Calculated properties

compound & case & theory & remark & result \\
\hline
Si(100)-(2×1), with one F on each dimer atom & etch step (*Ge)2(*SiF)SiF + HF(g) → (*Ge)2SiF2 + *SiHF (HF breaking the Si-Si dimer bond; Ge in place of two of the site's Si neighbours), 1.18 nm² cell & ωB97M-V//r2SCAN+rVV10 & not checked against measurements & adsorption energy before reaction (negative if bound) -0.32 eV; reaction energy (from the separated reactants to the product) -1.74 eV \\
bare siloxane-terminated α-quartz SiO$_2$(0001) & reaction H2O → OH* + H* (dissociative adsorption), 1.44 nm² surface cell & rev-vdW-DF2//r2SCAN+rVV10 & not checked against measurements & adsorption energy before reaction (negative if bound) -0.18 eV; reaction energy (from the separated reactants to the product, at the best site found) 1.47 eV \\